According to r²SCAN+rVV10, a LaLuO₃(111) (Pnma)/Ru(101̄1) (P6₃/mmc) stack (remark: this method missed its lab check) has an optical dielectric constant of the film along the surface normal of 4.44. According to r²SCAN+rVV10, a ZrO₂(001) (P4₂/nmc)/MoTe₂ monolayer stack (remark: this method missed its lab check) has an optical dielectric constant of the film along the surface normal of 4.68. According to r²SCAN+rVV10, P4/nmm LaOF(001) on P63/mmc Ru(10-10) (remark: this method missed its lab check) has an optical dielectric constant of the film along the surface normal of 3.15. At the r²SCAN+rVV10 level, a HfO₂(011) (Pbca)/Al(111) (Fm3̄m) stack (remark: this method missed its lab check) shows an optical dielectric constant of the film along the surface normal of 4.80.